According to HSE06, WMoCrC₃ (No. 38) has a cell volume per atom of 9.5 Å³ per atom.
At the r2SCAN+rVV10 level, MgNi₆Ga₈ (101̄1) (No. 148) (11.2-Å-thick slab) shows a surface formation energy of 1.99 J m-2.
At the HSE06 level, a thin (101)-oriented layer of LaSc₅Zn₄ (approximately 10 Å thick, indexed in the ordered unit cell, with Hf on the outermost Sc sites) shows a calculated band gap of 0.00 eV.
At the PBEsol level, CrZn₄ (No. 87) shows a shear sound speed (polycrystalline) of 2.131 km/s and a Debye characteristic temperature from elastic data of 296.8 K.
At the PBEsol level, bismuth on the strontium site (BiSr) in Sr₂MgTeO₆ (No. 12) (sublattice concentration 1/6) shows a substitution energy of 5.95 eV.
According to PET-OMat-S+D3(BJ) (machine-learned potential), In₅AsSb₄ (No. 44) has a G_Hill of 18.56 GPa, an E_Hill of 48.68 GPa, a polycrystalline Poisson's ratio ν (Hill average) of 0.311, an empirically estimated Vickers hardness of 2.803 GPa, a polycrystalline longitudinal sound velocity of 3.476 km/s and a shear sound speed (polycrystalline) of 1.820 km/s.
At the PBEsol level, the (100) surface of BaTeSe (Imm2) (8.7 Å film) shows an electronic density of states near the Fermi level (within about 0.2 eV) of 0.217 states/eV per atom.
According to r2SCAN+rVV10, TiRhCo₂ (No. 123) has an electronic density of states near the Fermi level (within about 0.4 eV) of 1.101 states/eV per atom.